| Crystal | Case | Method | Remark | Result |
|---|---|---|---|---|
| Ru(dmpd)2 adsorbed on Ru(0001) precovered with 7.5 NH per nm² | 1.59 nm² cell, dmpd: 2,4-dimethylpentadienyl | optB88-vdW//rev-vdW-DF2 | the same calculation in rev-vdW-DF2 missed its lab check on clean surfaces | adsorption energy (negative values indicate binding) -0.46 eV |
| dicobalt hexacarbonyl tert-butylacetylene adsorbed on β-Si3N4(0001) with 6.0 OH and 6.0 NH per nm² | coverage 0.67 per nm², intact | HSE06-D3//r2SCAN+rVV10 | not checked against measurements; the surface is metastable, as it has a lower form | E<sub>ads</sub> (negative for stable adsorption) -0.88 eV |
| OH adsorbed on amorphous HfO2 with 6.7 F per nm² | coverage 0.84 per nm², intact | ωB97M-V//r2SCAN+rVV10 | not checked against measurements; one small patch, and a learned potential made the glass; the surface is metastable, as it has a lower form; a bond of the surface opens | E<sub>ads</sub> (negative for stable adsorption) -1.47 eV |
| NHNH adsorbed on Rh(211) | - | rev-vdW-DF2 | this method missed its lab check | adsorption energy (negative values indicate binding) -2.66 eV; formation energy referenced to gas-phase NH<sub>3</sub> and H<sub>2</sub> 0.59 eV |
| BH3 adsorbed on bare NiSi(010), in the setting Pnma, whose b is the shortest axis | coverage 0.89 per nm², intact | RPBE | not checked against measurements; the thin slab distorts; counts from the monomer, though the vapour can be largely dimers; the surface is metastable, as it has a lower form | E<sub>ads</sub> (negative for stable adsorption) -1.39 eV |
| Al(NMe2)3 adsorbed on Si(100)-(2×1), with one H on each dimer atom | coverage 0.85 per nm², intact | rev-vdW-DF2//r2SCAN+rVV10 | not checked against measurements; counts from the monomer, though the vapour can be largely dimers; at best metastable, as a reacted form is lower in r2SCAN+rVV10 | E<sub>ads</sub> (negative for stable adsorption) -0.62 eV |
| Rh(acac)3/hydroxylated α-Al<sub>2</sub>O<sub>3</sub>(0001), bridging OH density 15.3 nm⁻² | coverage 0.73 per nm², intact | r2SCAN+rVV10 | not checked against measurements | E<sub>ads</sub> (negative for stable adsorption) -0.91 eV |
| SiMe3(NEt2) adsorbed on amorphous SiO2 with 4.1 OH per nm² | coverage 0.69 per nm², intact | RPBE-D3//r2SCAN+rVV10 | the same calculation in r2SCAN+rVV10 missed its lab check; one small patch, and a learned potential made the glass; the surface is metastable, as it has a lower form; at best metastable, as a reacted form is lower in r2SCAN+rVV10 | E<sub>ads</sub> (negative for stable adsorption) -1.08 eV |
| SiH<sub>2</sub>Cl<sub>2</sub>/CoSi<sub>2</sub>(111) (Si-terminated, Si precoverage 16.1 nm⁻²) | 1.12 nm² cell | RPBE//rev-vdW-DF2 | the same calculation in rev-vdW-DF2 missed its lab check on clean surfaces | adsorption energy (negative values indicate binding) 0.19 eV; change in adsorption energy relative to the clean surface (positive = weaker binding) 0.00 eV |
| SiMe2(NMe2)2 adsorbed on amorphous Si2N2O with 1.7 NH2, 3.4 OH and 3.4 NH per nm² | coverage 0.85 per nm², intact | ωB97M-V//r2SCAN+rVV10 | not checked against measurements; one small patch, and a learned potential made the glass; the surface is metastable, as it has a lower form | E<sub>ads</sub> (negative for stable adsorption) -0.94 eV |
| SiF<sub>2</sub> on Si-terminated TaSi<sub>2</sub>(10-12) | - | rev-vdW-DF2 | this method missed its lab check | adsorption energy (negative values indicate binding) -1.74 eV; formation energy referenced to gas-phase HF, SiH<sub>4</sub> and H<sub>2</sub> -2.83 eV |
| MeNH2 adsorbed on hydroxylated anatase TiO2(001), with 4.7 terminal OH per nm² | coverage 0.78 per nm², intact | r2SCAN+rVV10 | not checked against measurements; the real surface's reconstruction is left out; at best metastable, as a reacted form is lower in r2SCAN+rVV10 | E<sub>ads</sub> (negative for stable adsorption) -1.09 eV |
| hexafluoroacetylacetone (enol) adsorbed on Si0.5Ge0.5(100)-(2×1), with one H on each dimer atom | coverage 0.82 per nm², intact | ωB97M-V//r2SCAN+rVV10 | not checked against measurements; one random arrangement of the alloy; at best metastable, as a reacted form is lower in r2SCAN+rVV10 | E<sub>ads</sub> (negative for stable adsorption) -0.45 eV |
| Hdmap adsorbed on Ni-terminated δ-Ni2Si(100) (axes b < a < c) | Hdmap: 1-dimethylamino-2-propanol | r2SCAN+rVV10//rev-vdW-DF2 | the same calculation in rev-vdW-DF2 missed its lab check | adsorption energy (negative values indicate binding) -2.11 eV; ΔE<sub>form</sub> (ref. CH<sub>4</sub>(g), H<sub>2</sub>O(g), NH<sub>3</sub>(g), H<sub>2</sub>(g)) 2.97 eV |
| CH<sub>3</sub>CH(CH<sub>3</sub>)OH on the Si-terminated C49-TiSi<sub>2</sub>(021) surface (a < c < b) | - | optB88-vdW//rev-vdW-DF2 | the same calculation in rev-vdW-DF2 missed its lab check | adsorption energy (negative values indicate binding) -0.70 eV; formation energy referenced to gas-phase CH<sub>4</sub>, H<sub>2</sub>O and H<sub>2</sub> 1.42 eV |
| WF6 adsorbed on a free monolayer of MoS2 | coverage 0.72 per nm², intact | RPA@PBEsol//r2SCAN+rVV10 | not checked against measurements | E<sub>ads</sub> (negative for stable adsorption) -0.22 eV |
| SiF<sub>2</sub>_ads on molybdenum (110) | - | optB88-vdW//rev-vdW-DF2 | the same calculation in rev-vdW-DF2 missed its lab check | adsorption energy (negative values indicate binding) -2.36 eV; formation energy referenced to gas-phase HF, SiH<sub>4</sub> and H<sub>2</sub> -3.55 eV |
| (CH3)2NNH2 on F/Ir(111) at an F precoverage of 9.7 atoms/nm² | surface cell area 1.03 nm² | r2SCAN+rVV10//rev-vdW-DF2 | the same calculation in rev-vdW-DF2 missed its lab check on clean surfaces | adsorption energy (negative values indicate binding) -4.25 eV; change in adsorption energy relative to the clean surface (positive = weaker binding) -2.06 eV |
| SiCl<sub>2</sub>_ads on copper (111) | - | RPBE//rev-vdW-DF2 | the same calculation in rev-vdW-DF2 missed its lab check | adsorption energy (negative values indicate binding) -1.19 eV; formation energy referenced to gas-phase HCl, SiH<sub>4</sub> and H<sub>2</sub> -1.27 eV |
| HfCl<sub>4</sub> adsorbed on fluorinated rutile GeO<sub>2</sub>(110) with 5.6 terminal and 5.6 bridging F per nm² | coverage 0.93 per nm², intact | rev-vdW-DF2//r2SCAN+rVV10 | not checked against measurements; depends on the slab's thickness | E<sub>ads</sub> (negative for stable adsorption) -0.38 eV |